{"compound": "tetragonal Sc2Cu2Bi", "space_group": "P4/mbm", "method": "PBEsol", "density of states within about 0.4 eV of the Fermi level [states/eV per atom]": 0.555}
{"compound": "rhombohedral Pt3PdSe8", "space_group": "R-3m", "method": "TM", "density of states within about 0.4 eV of the Fermi level [states/eV per atom]": 0.161}
{"compound": "hexagonal ZrNb2N3", "space_group": "P-6m2", "method": "HSEsol", "density of states within about 0.4 eV of the Fermi level [states/eV per atom]": 0.223}
{"compound": "tetragonal BaAgCuAs2", "space_group": "P4/nmm", "method": "HSE03", "density of states within about 0.4 eV of the Fermi level [states/eV per atom]": 0.317}